First-principles data

Compound; Space group; Functional; Bulk modulus [GPa]
cubic Ag3 Cu1 Sc4; Im-3m, No. 229; PBEsol; 93
hexagonal Ag5 Sn1; P-62m, No. 189; PBEsol; 107
orthorhombic Au1 B4 Ba2 Pt2 Rh1; C222, No. 21; HSE06; 87
trigonal Al3 Cu1 Mo4; P3m1, No. 156; EAM (force field); 94
monoclinic Ru1 W7; C2/m, No. 12; SevenNet-0 (machine-learned potential); 306
trigonal Ba3 Cu2 Mg2 P4; P-3m1, No. 164; PET-MAD-S 1.6 (machine-learned potential); 56
Ta3Nb5Pt2; Amm2; PET-MAD-S 1.6 (machine-learned potential); 157
BaAuSiGe2; I4mm; MACE-MPA-0 (machine-learned potential); 61
hexagonal Al1 C2 Nb4 Ru1; P-6m2, No. 187; PBEsol; 218
monoclinic ordered Sc2Se1.75S1.25; C2, No. 5; r2SCAN; 56
orthorhombic Al2 Mo2 Rh1 Ru3; Amm2, No. 38; PBEsol; 251
trigonal Al1 Ga4 In1 Sb6; P3m1, No. 156; SOGGA; 51
monoclinic ordered Zn0.75Hg0.25Se0.5S0.25Te0.25; Pm, No. 6; Stillinger-Weber (force field); 72
orthorhombic Cu2 Pt1 Ru3 Sc3 Zr3; Imm2, No. 44; r2SCAN; 150
Pt4Pd6LiAg; I4/mmm; MACE-MPA-0 (machine-learned potential); 151
trigonal ordered Sc0.25In0.375Ga0.375N; P3m1, No. 156; PBEsol; 153